DFT-r2SCAN gives the point defect Zr_V in A15 V3As (1 in 24) a substitution energy of 1.35 eV. DFT-HSE06 predicts that Pb2SrF6(001) (#71) (12.4 Å film) has an ionization energy of 7.11 eV. DFT-r2SCAN predicts that the neutral point defect v_Cu in CuYSe2 (#156) (36-atom cell) (remark: doubtful) has a calculated gap between filled and empty levels of 0.000 eV. DFT-HSE06 gives the neutral point defect Y_i in CuAuPdY3Mg3 (#143) (27-atom cell, from the pure elements) (remark: doubtful: it includes the strain energy of another functional's geometry) a formation energy of 3.02 eV.